Calculated properties

* tetragonal FeRu4Si3 in #141: r2SCAN+rVV10 magnetization M 0.5 Bohr magnetons per atom